Calculated properties

At the GGA-PBEsol level, CsNa2H3 (Immm) shows a compression modulus of 17 GPa.
According to r²SCAN, MgVRh2 (P4/mmm) has a compression modulus of 149 GPa.
According to HSE, tetragonal Sc₂La₂Ge₂N (#139) has a compression modulus of 86 GPa.
According to PET-MAD-S 1.6 (machine-learned potential), monoclinic La₄CSeS₂ (#10) has a compression modulus of 71 GPa.
At the GGA-PBEsol level, cubic lanthanum monoxide (#225) shows a compression modulus of 141 GPa.
According to SevenNet-l3i5 (machine-learned potential), trigonal cobalt cadmium germanide (Co₂CdGe₂) (#164) has a compression modulus of 122 GPa.
At the MACE-MPA-0 (machine-learned potential) level, hexagonal Ga₂Rb₂SiGe (#187) shows a compression modulus of 32 GPa.
According to HSE06+D3(BJ), In2Si4O11 (P-1) has a compression modulus of 69 GPa.
According to GGA-PBEsol, CdHg2ZnTeS3 (Cm) has a compression modulus of 56 GPa.
At the SevenNet-0 (machine-learned potential) level, tetragonal Nb-Cu compound Nb₃Cu₂ (#139) (remark: doubtful: it relaxed to a cell whose proportions differ from the given one's by over 8%) shows a compression modulus of 194 GPa.
According to PET-OMAD-S+D3(BJ) (machine-learned potential), triclinic PtPdS₄Cl₄ (#2) has a compression modulus of 41 GPa.
According to PET-OMat-S (machine-learned potential), tetragonal strontium calcium ruthenium phosphide (SrCa₃Ru₄P₄) (#107) has a compression modulus of 62 GPa.
At the GGA-PBEsol level, tetragonal V-Pd compound V₅Pd (#123) shows a compression modulus of 203 GPa.
According to GGA-PBEsol, trigonal Mg-Ru-Zn-Ga compound MgRu₂ZnGa₂ (#164) has a compression modulus of 151 GPa.
At the PET-OMat-S (machine-learned potential) level, tetragonal Ni₆SiAs (#123) shows a compression modulus of 203 GPa.
According to GGA-PBEsol, MgGaAlSeS2Te (P1) has a compression modulus of 37 GPa.
According to SevenNet-l3i5+D3(BJ) (machine-learned potential), cubic ordered Sr₀.₇₅Ba₀.₂₅S (#221) has a compression modulus of 48 GPa.
According to GGA-PBEsol, monoclinic magnesium lead tin telluride (MgPb₂SnTe₄) (#12) has a compression modulus of 46 GPa.
At the PET-OMat-S (machine-learned potential) level, monoclinic Mg₅AsP₇ (#8) shows a compression modulus of 60 GPa.
At the PET-OMAD-S (machine-learned potential) level, tetragonal Ir-Cu-Zn-Al compound IrCuZnAl (#119) shows a compression modulus of 170 GPa.
According to GGA-PBEsol, Zr2NiAl8 (P4/mmm) has a compression modulus of 113 GPa.
At the GGA-PBEsol level, trigonal Ba-Sc-Au-Ga compound BaScAu₂Ga₂ (#164) shows a compression modulus of 72 GPa.
At the EAM (force field) level, orthorhombic ordered Mo₀.₅W₁.₅Ta (#38) shows a compression modulus of 254 GPa.
At the GGA-PBEsol level, orthorhombic Ru-Pd-Al compound Ru₂PdAl₃ (#65) shows a compression modulus of 205 GPa.
According to r²SCAN, orthorhombic GaBAsSb (#25) has a compression modulus of 82 GPa.
At the PET-OMat-S (machine-learned potential) level, monoclinic ordered InAs₀.₂₅P₀.₇₅ (#8) shows a compression modulus of 55 GPa.
According to GGA-PBEsol, rhombohedral ordered In₀.₆Ga₀.₄P (#160) has a compression modulus of 72 GPa.
At the GGA-PBEsol level, cubic strontium hafnium aluminum oxide (Sr₂HfAlO₆) (#225) shows a compression modulus of 165 GPa.
According to HSE, Sr2MgLi (P4mm) has a compression modulus of 15 GPa.
According to GGA-PBEsol, orthorhombic ordered MgSe₀.₆Te₀.₄ (#44) has a compression modulus of 42 GPa.
At the PET-OMAD-S (machine-learned potential) level, monoclinic TiWSiGe₃ (#8) shows a compression modulus of 148 GPa.
At the PET-OMat-S+D3(BJ) (machine-learned potential) level, triclinic ordered Al₁.₅Ga₀.₅S₃ (#1) shows a compression modulus of 39 GPa.